Computed values

r2SCAN run on La3Cu2Al4 (space group C2/m) finished: La 5d projected DOS at the Fermi level (states/eV per La atom) = 0.85, La 4f projected DOS at the Fermi level (states/eV per La atom) = 0.095, Cu 3d projected DOS at the Fermi level (states/eV per Cu atom) = 0.11, Al 3p projected DOS at the Fermi level (states/eV per Al atom) = 0.53
r2SCAN run on ErAu2 (space group I4/mmm) finished: plasma frequency ωp = 5.18 eV, RMS Fermi velocity = 8.04 ×10⁵ m/s, product of electrical resistivity ρ and carrier mean free path λ = 15.5 ×10⁻¹⁶ Ω m², minimum unscreened plasma frequency = 5.10 eV, maximum plasma energy ħω_p = 5.35 eV, product of bulk resistivity and mean free path (ρ0λ) along the optimal axis = 13.7 ×10⁻¹⁶ Ω m²
r2SCAN+U shifted to the HSE06 gap run on orthorhombic erbium ferrite finished: RI (long-wavelength limit) = 2.17, high-frequency dielectric constant = 4.70, real part of the complex refractive index at 589 nm = 2.25, static electronic birefringence = 0.052, birefringence value (Δn) at λ = 589 nm = 0.060, Abbe's number = 19
r2SCAN run on V5Mn4Ir (space group P4/mmm) finished: average Bader volume of V = 11.1 Å3, average Bader volume of Mn = 14.7 Å3, average Bader volume of Ir = 20.0 Å3
r2SCAN+U run on barium strontium copper oxide (BaSrCu₂O₄) (space group P4/mmm) finished: E above hull = 37 meV per atom, density ρ = 6.11 g/cc
r2SCAN run on Rh-Pd-In compound RhPd₂In₃ (space group P4/mmm) finished: ρλ along the worst axis = 13.4 ×10⁻¹⁶ Ω m², current spin polarization = 7 %
HSE06 run on Ac₂GeBr₂ (space group R-3m) finished: computed band gap = 0.9 eV
r2SCAN run on hafnium titanium gold nitride (Hf₂TiAuN) (space group P4/mmm) finished: plasma frequency ωp = 3.06 eV, RMS Fermi velocity = 3.81 ×10⁵ m/s, product of electrical resistivity ρ and carrier mean free path λ = 23.1 ×10⁻¹⁶ Ω m², minimum unscreened plasma frequency = 3.03 eV, maximum plasma energy ħω_p = 3.11 eV, product of bulk resistivity and mean free path (ρ0λ) along the optimal axis = 19.5 ×10⁻¹⁶ Ω m²
r2SCAN run on magnesium copper germanide (MgCu₆Ge₂) (space group P4/mmm) finished: average partial charge on magnesium by Bader partitioning = 1.64 e, average partial charge on copper by Bader partitioning = -0.06 e, average partial charge on germanium by Bader partitioning = -0.64 e
r2SCAN run on Y-Ir-Au compound Y₂IrAu (space group Fm-3m) (remark: metallic, and in good metals electrons carry most of the heat) finished: ratio of bulk modulus to shear modulus = 3.10, longitudinal sound velocity vL = 3.89 km s⁻¹, sound velocity vT (shear mode) = 1.85 km s⁻¹, average speed of sound = 2.08 km s⁻¹, Debye characteristic temperature = 223 K, amorphous limit of the lattice thermal conductivity = 0.55 W m-1 K-1
r2SCAN run on La-Zn-In compound La₃ZnIn (space group Cmcm) finished: indium 5s occupation number per atom = 1.2, centre of gravity of the occupied In 5s states with respect to the Fermi energy = -5.41 eV, indium 5p occupation number per atom = 2.2, centre of gravity of the occupied In 5p states with respect to the Fermi energy = -1.39 eV
r2SCAN+U run on BaEu2Mn2O7 (space group Cmcm) finished: manganese 3d occupation number per atom = 4.9, centre of gravity of the occupied Mn 3d states with respect to the Fermi energy = -4.47 eV, oxygen 2p occupation number per atom = 5.0, centre of gravity of the occupied O 2p states with respect to the Fermi energy = -3.53 eV
r2SCAN run on Ba2Zr7O16 (space group R-3) finished: electron band mass = 2.60 mₑ
r2SCAN + spin-orbit coupling run on Mg-Co compound MgCo (space group P4/nmm) finished: magnetocrystalline anisotropy coefficient = -1.97 MJ/m³, magnetic anisotropy energy (MAE) = -0.38 meV per magnetic atom, magnetization due to electron spin = 0.67 T
r2SCAN run on barium gallium germanide (Ba₃Ga₂Ge₄) (space group C2/m) finished: ρλ along the worst axis = 34.0 ×10⁻¹⁶ Ω m²
r2SCAN run on Sr-Pd-Ga-Al compound Sr₂Pd₂GaAl (space group Ibam) finished: ΔHf = -0.6 eV per atom
r2SCAN run on Sc₆GaTe₃S₂ (space group C2/m) finished: cell volume per atom = 22 Å³ per atom
r2SCAN run on tantalum rhodium phosphide (TaRhP) (space group P-62m) finished: Vzz at the Ta nucleus = -20.7 ×10²¹ V/m², ηQ(Ta) = 0.10, magnitude of the Ta quadrupole coupling constant = 1588 MHz, highest Ta NQR frequency = 340 MHz, Vzz at the Rh nucleus = -4.59 ×10²¹ V/m², ηQ(Rh) = 0.58
r2SCAN+rVV10 run on strontium calcium tin oxide (Sr₂CaSnO) (space group P4/mmm) finished: imaginary part of the interband dielectric function at 3 eV = 11, imaginary part of the interband dielectric function at 5 eV = 4.7
r2SCAN+rVV10 run on strontium scandium arsenide (SrScAs) (space group I4/mmm) finished: magnetic moment at the Sr site = 0.05 μB, magnetic moment at the Sc site = 0.46 μB
r2SCAN run on Fe-Pd-In compound FePd₈In₂ (space group Immm) finished: ρλ along the worst axis = 18.3 ×10⁻¹⁶ Ω m²
r2SCAN run on Mg-Ag-Zn compound MgAg₂Zn₆ (space group Immm) finished: average partial charge on magnesium by Bader partitioning = 1.56 e, average partial charge on silver by Bader partitioning = -0.25 e, average partial charge on zinc by Bader partitioning = -0.18 e
r2SCAN+rVV10 run on C13H18BrNO2 (space group P21) finished: computed lowest direct bandgap = 4.46 eV
r2SCAN+rVV10 run on thallium silver aluminum chloride (Tl₂AgAlCl₆) (space group P-3m1) finished: chlorine 3p occupation number per atom = 5.5, barycentre of the filled part of the Cl 3p band referenced to the valence band edge Ev = -2.61 eV